Calculated properties

r²SCAN gives tetragonal Au₂PtFe [No. 99] an elastic constant (C11) of 259 GPa, an elastic constant (C12) of 127 GPa, an elastic constant (C13) of 150 GPa, an elastic constant (C33) of 199 GPa, an elastic constant (C44) of 40.7 GPa and an elastic constant (C66) of 28.3 GPa.
r²SCAN predicts that Ba7IrAu3 [Cm] has an elastic constant (C46) of 0.1 GPa.
r2SCAN+rVV10 predicts that monoclinic TlK₃Cl₆ [No. 14] has an elastic constant (C44) of 8.2 GPa, an elastic constant (C55) of 4.6 GPa, an elastic constant (C66) of 9.0 GPa, an elastic constant (C15) of -1.4 GPa, an elastic constant (C25) of -2.1 GPa and an elastic constant (C35) of 5.8 GPa.
r²SCAN gives monoclinic Y₆Ge₃SeS₂ [No. 12] an elastic constant (C44) of 65.1 GPa, an elastic constant (C55) of 42.4 GPa, an elastic constant (C66) of 40.1 GPa, an elastic constant (C15) of 10.4 GPa, an elastic constant (C25) of -3.7 GPa and an elastic constant (C35) of -8.0 GPa.
r²SCAN gives cubic GaPtGe [No. 216] an elastic constant (C11) of 159 GPa, an elastic constant (C12) of 120 GPa and an elastic constant (C44) of 27.2 GPa.
r²SCAN predicts that rhombohedral Ti₅C₃As₂ [No. 166] has an elastic constant (C11) of 269 GPa, an elastic constant (C12) of 167 GPa, an elastic constant (C13) of 138 GPa, an elastic constant (C33) of 325 GPa, an elastic constant (C44) of 159 GPa and an elastic constant (C14) of 0.4 GPa.
r²SCAN predicts that PdPt4Zn5 [P4/mmm] has an elastic constant (C11) of 314 GPa, an elastic constant (C12) of 105 GPa, an elastic constant (C13) of 163 GPa, an elastic constant (C33) of 226 GPa, an elastic constant (C44) of 86.5 GPa and an elastic constant (C66) of 61.8 GPa.
r²SCAN predicts that YMoB4 [Pbam] has an elastic constant (C11) of 493 GPa, an elastic constant (C12) of 84.5 GPa, an elastic constant (C13) of 99.1 GPa, an elastic constant (C22) of 488 GPa, an elastic constant (C23) of 108 GPa and an elastic constant (C33) of 425 GPa.
r²SCAN gives tetragonal Al₄CoFe₃ [No. 123] an elastic constant (C11) of 304 GPa, an elastic constant (C12) of 58.3 GPa, an elastic constant (C13) of 98.1 GPa, an elastic constant (C33) of 203 GPa, an elastic constant (C44) of 106 GPa and an elastic constant (C66) of 114 GPa.
r²SCAN gives monoclinic NbScMg₂N₄ [No. 10] an elastic constant (C46) of -42.0 GPa.
r2SCAN+U gives rhombohedral MnBO₃ [No. 148] an elastic constant (C11) of 357 GPa, an elastic constant (C12) of 122 GPa, an elastic constant (C13) of 92.4 GPa, an elastic constant (C33) of 201 GPa, an elastic constant (C44) of 59.6 GPa and an elastic constant (C14) of 18.0 GPa.
r²SCAN gives triclinic CaNa₃B₅O₁₀ [No. 2] an elastic constant (C24) of 12.7 GPa, an elastic constant (C25) of 3.3 GPa, an elastic constant (C26) of -2.3 GPa, an elastic constant (C34) of 12.0 GPa, an elastic constant (C35) of 19.8 GPa and an elastic constant (C36) of 0.7 GPa.